At the transition-state theory on r2SCAN+rVV10 level, the reaction Zr-O + HBr → Zr-Br + H-O of one molecule with one Zr-O bond in a-ZrO2 (at one 2.18 Å bond picked as typical, with the attacked Zr bonded to 7 O, and the leaving O to 3 Zr at angles of 102° and 103° to the bond) (remark: not checked against measurements; a learned potential made the glass; other bonds change too; the attacked bond doesn't fully break; no tunnelling or back reaction) shows a base-10 logarithm of the ZPE-inclusive rate prefactor in s⁻¹ at 25 °C of 13.0, a base-10 logarithm of the ZPE-inclusive rate prefactor in s⁻¹ at 400 °C of 12.9 and a base-10 logarithm of the ZPE-inclusive rate prefactor in s⁻¹ at 900 °C of 12.8.
At the transition-state theory on r2SCAN+rVV10 level, the reaction Si-Si + H2S → Si-SH + H-Si of one molecule with one Si-Si bond in amorphous Si40C44H60 (SiC:H, [H] = 42 at.%) (at one 2.39 Å bond picked as typical, with the attacked Si bonded to 1 H, 2 C and 1 Si, and the leaving Si to 2 C and 2 Si at angles of 95°, 115° and 130° to the bond) (remark: not checked against measurements; the glass is a bond-switching model; other bonds change too; no tunnelling or back reaction) shows a base-10 logarithm of the ZPE-inclusive rate prefactor in s⁻¹ at 25 °C of 14.4, a log10 of the rate constant in s⁻¹ from the pre-reaction complex at 400 °C of -5.9, a common logarithm of the rate per bond in s⁻¹ at sorption equilibrium with 1 bar of gas at 400 °C of -17.3, a base-10 logarithm of the ZPE-inclusive rate prefactor in s⁻¹ at 400 °C of 13.6, a log10 of the rate constant in s⁻¹ from the pre-reaction complex at 900 °C of 2.2 and a common logarithm of the rate per bond in s⁻¹ at sorption equilibrium with 1 bar of gas at 900 °C of -7.6.
At the transition-state theory on r2SCAN+rVV10 level, the reaction Si-O + CH3OH → Si-OCH3 + H-O of one molecule with one Si-O bond in methylated silica glass (SiCOH) with three Si atoms per methyl group (simulation cell Si30C10O55H30) (at one 1.62 Å bond picked as typical, with the attacked Si bonded to 4 O, and the leaving O to 2 Si at an angle of 136° to the bond) (remark: not checked against measurements; the glass is a bond-switching model; the highest of 2 saddles; no tunnelling or back reaction) shows a base-10 logarithm of the ZPE-inclusive rate prefactor in s⁻¹ at 900 °C of 12.4.
At the transition-state theory on r2SCAN+rVV10 level, the reaction Zn-O + H2O → Zn-OH + H-O of one molecule with one Zn-O bond in a-ZnSnO3 (at one 1.99 Å bond picked as typical, with the attacked Zn bonded to 4 O, and the leaving O to 4 Zn at angles of 90°, 109° and 113° to the bond) (remark: not checked against measurements; a learned potential made the glass; other bonds change too; includes the molecule's move from another atom, where it may react more easily; rough, as the saddle's unstable mode wasn't resolved; no tunnelling or back reaction) shows a base-10 logarithm of the ZPE-inclusive rate prefactor in s⁻¹ at 25 °C of 13.9, a base-10 logarithm of the ZPE-inclusive rate prefactor in s⁻¹ at 400 °C of 13.3 and a base-10 logarithm of the ZPE-inclusive rate prefactor in s⁻¹ at 900 °C of 13.1.
At the transition-state theory on r2SCAN+rVV10 level, the reaction Zr-O + H2 → Zr-H + H-O of one molecule with one Zr-O bond in a-Zr2Al2O7 (at one 2 Å bond picked for a low product, with the attacked Zr bonded to 6 O, and the leaving O to 3 Zr at angles of 103° and 126° to the bond) (remark: not checked against measurements; a learned potential made the glass; other bonds change too; includes the molecule's move from another atom, where it may react more easily; the attacked bond doesn't fully break; no tunnelling or back reaction) shows a base-10 logarithm of the ZPE-inclusive rate prefactor in s⁻¹ at 25 °C of 14.2, a base-10 logarithm of the ZPE-inclusive rate prefactor in s⁻¹ at 400 °C of 13.5 and a base-10 logarithm of the ZPE-inclusive rate prefactor in s⁻¹ at 900 °C of 13.2.
At the transition-state theory on r2SCAN+rVV10 level, the reaction Si-O + HF → Si-F + H-O of one molecule with one Si-O bond in a-Na2Si2O5 (at one 1.67 Å bond picked as typical, with the attacked Si bonded to 4 O, and the leaving O to 2 Si at an angle of 128° to the bond) (remark: not checked against measurements; a learned potential made the glass; other bonds change too; the highest of 2 saddles; includes the molecule's move from another atom, where it may react more easily; rough, as the saddle's unstable mode wasn't resolved; no tunnelling or back reaction) shows a base-10 logarithm of the ZPE-inclusive rate prefactor in s⁻¹ at 25 °C of 11.8, a base-10 logarithm of the ZPE-inclusive rate prefactor in s⁻¹ at 400 °C of 12.4 and a base-10 logarithm of the ZPE-inclusive rate prefactor in s⁻¹ at 900 °C of 12.6.
According to transition-state theory on r2SCAN+rVV10, the reaction Ti-O + H2 → Ti-H + H-O of one molecule with one Ti-O bond in a-SrTiO3 (at one 1.79 Å bond picked for a low transition state, with the attacked Ti bonded to 5 O, and the leaving O to 1 Ti and 3 Sr at angles of 108°, 119° and 131° to the bond) (remark: not checked against measurements; a learned potential made the glass; other bonds change too; reducing the cations instead may be far more favourable; includes the molecule's move from another atom, where it may react more easily; the attacked bond doesn't fully break; no tunnelling or back reaction) has a base-10 logarithm of the ZPE-inclusive rate prefactor in s⁻¹ at 25 °C of 13.8, a base-10 logarithm of the ZPE-inclusive rate prefactor in s⁻¹ at 400 °C of 13.2 and a base-10 logarithm of the ZPE-inclusive rate prefactor in s⁻¹ at 900 °C of 12.9.
At the transition-state theory on r2SCAN+rVV10 level, the reaction W-O + HF → W-F + H-O of one molecule with one W-O bond in a-WO3 (at one 1.71 Å bond picked for a low transition state, with the attacked W bonded to 5 O, and the leaving O to 1 W) (remark: not checked against measurements; a learned potential made the glass; its cells are open ones, with large voids; rough, as the saddle's unstable mode wasn't resolved; the attacked bond doesn't fully break; a higher saddle may lie on the way; no tunnelling or back reaction) shows a base-10 logarithm of the ZPE-inclusive rate prefactor in s⁻¹ at 25 °C of 11.9, a base-10 logarithm of the ZPE-inclusive rate prefactor in s⁻¹ at 400 °C of 11.6 and a base-10 logarithm of the ZPE-inclusive rate prefactor in s⁻¹ at 900 °C of 11.5.
At the transition-state theory on r2SCAN+rVV10 level, the reaction Si-CH3 + H2S → Si-SH + CH4 of one molecule with one Si-CH3 bond in OSG (SiCOH) with one methyl group per Si atom (modeled as Si22C22O33H66) (at one 1.84 Å bond picked for a low transition state, with the attacked Si bonded to 3 O and 1 C, and the leaving C to 3 H and 1 Si at angles of 111°, 111° and 112° to the bond) (remark: not checked against measurements; the glass is a bond-switching model; no tunnelling or back reaction) shows a base-10 logarithm of the ZPE-inclusive rate prefactor in s⁻¹ at 25 °C of 12.0, a log10 of the rate constant in s⁻¹ from the pre-reaction complex at 400 °C of -5.6, a common logarithm of the rate per bond in s⁻¹ at sorption equilibrium with 1 bar of gas at 400 °C of -9.0, a base-10 logarithm of the ZPE-inclusive rate prefactor in s⁻¹ at 400 °C of 11.6, a log10 of the rate constant in s⁻¹ from the pre-reaction complex at 900 °C of 1.6 and a common logarithm of the rate per bond in s⁻¹ at sorption equilibrium with 1 bar of gas at 900 °C of -2.7.
According to transition-state theory on r2SCAN+rVV10, the reaction Ge-Ge + H2 → Ge-H + H-Ge of one molecule with one Ge-Ge bond in a-GeSe (at one 2.52 Å bond picked as typical, with the attacked Ge bonded to 4 Ge, and the leaving Ge to 2 Se and 2 Ge at angles of 85°, 114° and 120° to the bond) (remark: not checked against measurements; a learned potential made the glass; other bonds change too; the highest of 3 saddles; no tunnelling or back reaction) has a base-10 logarithm of the ZPE-inclusive rate prefactor in s⁻¹ at 900 °C of 12.2.
According to transition-state theory on r2SCAN+rVV10, the reaction Ge-Se + NH3 → Ge-NH2 + H-Se of one molecule with one Ge-Se bond in a-GeSe2 (at one 2.4 Å bond picked for a low transition state, with the attacked Ge bonded to 4 Se, and the leaving Se to 2 Ge at an angle of 79° to the bond) (remark: not checked against measurements; a learned potential made the glass; a higher saddle may lie on the way; no tunnelling or back reaction) has a base-10 logarithm of the ZPE-inclusive rate prefactor in s⁻¹ at 900 °C of 13.6.
At the transition-state theory on r2SCAN+rVV10 level, the reaction Si-H + NH3 → Si-NH2 + H2 of one molecule with one Si-H bond in hydrogenated silicon-rich silicon nitride (SRN, a-SiN:H, H atomic fraction 13%) represented by Si52N56H16 (at one 1.48 Å bond picked as typical, with the attacked Si bonded to H at 1.48, N at 1.75, N at 1.77 and Si at 2.41 Å, and the leaving H to 1 Si) (remark: not checked against measurements; the glass is a bond-switching model; other bonds change too; includes the molecule's move from another atom, where it may react more easily; no tunnelling or back reaction) shows a base-10 logarithm of the ZPE-inclusive rate prefactor in s⁻¹ at 25 °C of 16.2, a log10 of the rate constant in s⁻¹ from the pre-reaction complex at 400 °C of -0.8, a base-10 logarithm of the ZPE-inclusive rate prefactor in s⁻¹ at 400 °C of 14.7, a log10 of the rate constant in s⁻¹ from the pre-reaction complex at 900 °C of 5.4 and a base-10 logarithm of the ZPE-inclusive rate prefactor in s⁻¹ at 900 °C of 14.3.